Relaxed structures from a DFT study of the reaction CH3(g) + H* → CH4(g) (abstraction by a radical) at a surface N atom on H-covered InN(000-1)

They can include metastable forms and reference structures, such as a clean host or a free molecule. Learned potentials proposed many of the starting structures, and made any amorphous part.

A slab (H27In48N51), relaxed in r2SCAN+rVV10 with the first 45 atoms held:
126
Lattice="12.2549 0 0 -6.1275 10.6131 0 0 0 27.5" pbc="T T F"
H 3.659 0.852 6
H 9.687 2.743 6
H -1.092 3.481 6
H -2.468 4.389 6
H 3.56 6.281 6
H 5.036 7.019 6
H 3.659 7.927 6
H -2.567 9.818 6
H -1.092 10.556 6
N 4.085 0 6.337
N -2.042 3.538 6.337
N 4.085 7.075 6.337
H 10.213 0 6.707
H 1.021 1.769 6.707
H 7.149 1.769 6.707
H 4.085 3.538 6.707
H 1.021 5.307 6.707
H 7.149 5.307 6.707
H -2.043 7.075 6.707
H -5.106 8.844 6.707
H 1.021 8.844 6.707
In 4.085 0 8.457
In 10.213 0 8.457
In 1.021 1.769 8.457
In 7.149 1.769 8.457
In -2.042 3.538 8.457
In 4.085 3.538 8.457
In 1.021 5.307 8.457
In 7.149 5.307 8.457
In -2.043 7.075 8.457
In 4.085 7.075 8.457
In -5.106 8.844 8.457
In 1.021 8.844 8.457
N 2.042 0 9.145
N 8.17 0 9.145
N -1.021 1.769 9.145
N 5.106 1.769 9.145
N 2.042 3.538 9.145
N 8.17 3.538 9.145
N -1.021 5.307 9.145
N 5.106 5.307 9.145
N -4.085 7.075 9.145
N 2.042 7.075 9.145
N -1.021 8.844 9.145
N 5.106 8.844 9.145
In 2.05 0 11.307
In 8.17 0 11.29
In -1.025 1.775 11.307
In 5.103 1.763 11.307
In 2.043 3.538 11.29
In 8.177 3.538 11.307
In -1.025 5.3 11.307
In 5.103 5.313 11.307
In -4.085 7.076 11.29
In 2.05 7.076 11.307
In 5.103 8.838 11.307
In -1.025 8.851 11.307
N 4.085 0 12.025
N 10.213 0 11.999
N 1.021 1.768 12
N 7.148 1.77 12
N -2.042 3.538 12.025
N 4.086 3.538 11.999
N 1.021 5.308 11.999
N 7.149 5.306 11.999
N -2.042 7.076 11.999
N 4.085 7.076 12.025
N -5.106 8.845 12
N 1.021 8.844 12
In 4.085 0 14.187
In 10.224 0 14.152
In 1.016 1.759 14.152
In 7.143 1.779 14.152
In -2.042 3.538 14.187
In 4.096 3.538 14.152
In 1.016 5.316 14.152
In 7.143 5.297 14.152
In -2.031 7.076 14.152
In 4.085 7.076 14.187
In 1.016 8.835 14.152
In -5.112 8.854 14.152
N 2.032 0 14.873
N 8.17 0 14.861
N -1.016 1.76 14.873
N 5.111 1.778 14.873
N 2.043 3.538 14.861
N 8.16 3.538 14.873
N -1.016 5.315 14.873
N 5.111 5.298 14.872
N -4.085 7.075 14.861
N 2.033 7.076 14.873
N -1.016 8.836 14.873
N 5.111 8.853 14.873
In 2.122 0 17.039
In 8.17 0 16.99
In 5.066 1.7 17.039
In -1.061 1.838 17.039
In 2.043 3.538 16.99
In 8.25 3.538 17.039
In -1.061 5.238 17.039
In 5.067 5.376 17.038
In -4.085 7.076 16.99
In 2.122 7.075 17.039
In 5.067 8.775 17.039
In -1.061 8.913 17.039
N 4.085 0 17.747
N 10.218 0 17.666
N 1.019 1.765 17.666
N 7.147 1.773 17.665
N -2.042 3.538 17.747
N 4.09 3.538 17.666
N 1.019 5.311 17.666
N 7.147 5.303 17.666
N -2.038 7.076 17.666
N 4.085 7.076 17.747
N -5.108 8.849 17.666
N 1.019 8.84 17.666
H 10.197 0 18.687
H 1.029 1.782 18.687
H 7.157 1.756 18.687
H 4.07 3.539 18.687
H 1.029 5.294 18.687
H 7.156 5.32 18.687
H -2.058 7.075 18.687
H -5.098 8.831 18.687
H 1.029 8.858 18.687

A slab (H26In48N51, net moment 1 μB), relaxed in r2SCAN+rVV10 with the first 45 atoms held:
125
Lattice="12.2549 0 0 -6.1275 10.6131 0 0 0 27.5" pbc="T T F"
H 3.659 0.852 6
H 9.687 2.743 6
H -1.092 3.481 6
H -2.468 4.389 6
H 3.56 6.281 6
H 5.036 7.019 6
H 3.659 7.927 6
H -2.567 9.818 6
H -1.092 10.556 6
N 4.085 0 6.337
N -2.042 3.538 6.337
N 4.085 7.075 6.337
H 10.213 0 6.707
H 1.021 1.769 6.707
H 7.149 1.769 6.707
H 4.085 3.538 6.707
H 1.021 5.307 6.707
H 7.149 5.307 6.707
H -2.043 7.075 6.707
H -5.106 8.844 6.707
H 1.021 8.844 6.707
In 4.085 0 8.457
In 10.213 0 8.457
In 1.021 1.769 8.457
In 7.149 1.769 8.457
In -2.042 3.538 8.457
In 4.085 3.538 8.457
In 1.021 5.307 8.457
In 7.149 5.307 8.457
In -2.043 7.075 8.457
In 4.085 7.075 8.457
In -5.106 8.844 8.457
In 1.021 8.844 8.457
N 2.042 0 9.145
N 8.17 0 9.145
N -1.021 1.769 9.145
N 5.106 1.769 9.145
N 2.042 3.538 9.145
N 8.17 3.538 9.145
N -1.021 5.307 9.145
N 5.106 5.307 9.145
N -4.085 7.075 9.145
N 2.042 7.075 9.145
N -1.021 8.844 9.145
N 5.106 8.844 9.145
In 2.05 0 11.306
In 8.17 0 11.29
In -1.026 1.776 11.306
In 5.101 1.766 11.31
In 2.046 3.538 11.293
In 8.178 3.538 11.307
In -1.026 5.3 11.306
In 5.101 5.31 11.31
In -4.085 7.076 11.29
In 2.05 7.076 11.306
In 5.103 8.838 11.306
In -1.024 8.851 11.307
N 4.085 0 12.023
N 10.213 0 11.998
N 1.02 1.767 11.996
N 7.149 1.77 11.999
N -2.042 3.538 12.026
N 4.086 3.538 12.014
N 1.02 5.309 11.996
N 7.149 5.306 11.999
N -2.042 7.076 11.998
N 4.085 7.076 12.023
N -5.106 8.845 12
N 1.021 8.844 12
In 1.012 1.755 14.147
In 1.012 5.321 14.147
In 10.224 0.001 14.15
In 7.148 1.778 14.151
In -2.042 3.538 14.189
In 4.097 3.538 14.176
In 7.148 5.298 14.151
In -2.031 7.075 14.15
In 4.084 7.081 14.185
In 1.017 8.835 14.152
In -5.111 8.854 14.152
In -2.044 10.608 14.185
N 2.027 3.538 14.849
N 2.033 0 14.873
N 5.118 1.765 14.869
N 11.237 1.759 14.874
N 8.16 3.538 14.874
N -1.018 5.316 14.874
N 5.118 5.31 14.869
N -4.083 7.077 14.863
N 2.033 7.075 14.873
N -1.015 8.832 14.872
N 5.112 8.856 14.872
N 2.045 10.612 14.863
In 2.127 0.003 17.039
In 5.081 1.672 17.048
In 11.191 1.838 17.04
In 2.02 3.538 16.986
In 8.246 3.538 17.041
In -1.063 5.237 17.04
In 5.081 5.403 17.049
In -4.079 7.08 16.992
In 2.127 7.072 17.039
In 5.072 8.785 17.038
In -1.055 8.903 17.038
In 2.049 10.608 16.992
N 4.102 3.538 17.436
N 10.22 0.002 17.67
N 1.015 1.762 17.669
N 7.157 1.767 17.672
N 10.211 3.538 17.744
N 1.015 5.314 17.669
N 7.157 5.309 17.672
N -2.035 7.073 17.67
N 1.023 8.837 17.665
N -5.104 8.852 17.665
N 4.087 7.092 17.752
N -2.04 10.596 17.751
H 10.2 0.001 18.691
H 1.027 1.782 18.69
H 7.169 1.75 18.693
H 1.027 5.294 18.69
H 7.169 5.325 18.694
H -2.055 7.075 18.691
H -5.095 8.835 18.687
H 1.032 8.854 18.687
